DFT results

When ordered In$_{0.8}$Al$_{0.1}$Ga$_{0.1}$As in Pm is calculated with PBEsol+D3(BJ) (remark: doubtful: it includes the strain energy of another functional's geometry), the energy of mixing from In4GaAs5 and In4AlAs5 in the R3m structure is 0.349 meV/atom.